According to DFT-r2SCAN, the 193Ir Mössbauer spectrum of YTiTaIr2 (space group I-4m2) has a quadrupolar splitting for Ir of -2.90 mm/s, a zz component of the Ir electric-field-gradient tensor in its principal axis system of -18.5 ×10²¹ V/m² and an iridium electric field gradient (EFG) asymmetry parameter of 0.31.
At the r2SCAN+U level, Li2CoFeO4 (space group Imma) shows a ΔE_f of -1.8 eV atom⁻¹.
According to DFT-r2SCAN, the 197Au Mössbauer spectrum of Ru4AuAl5 (space group P4/mmm) has a quadrupolar splitting for Au of -2.35 mm/s, a zz component of the Au electric-field-gradient tensor in its principal axis system of -22.2 ×10²¹ V/m² and a gold electric field gradient (EFG) asymmetry parameter of 0.00.
According to DFT-r2SCAN, CeAuCd (space group P-62m) has a bandwidth of hyperbolic dispersion of 0.00 eV.